Simulation summary

hexagonal tin(II) sulfide (space group #186)
functional: r2SCAN meta-GGA
ΔE relative to Imm2: 160.8 meV per atom

rhombohedral In3Se (space group #166)
functional: PBEsol+SOC
remark: doubtful: it includes the strain energy of another functional's geometry
ΔE relative to Imm2: -34.67 meV per atom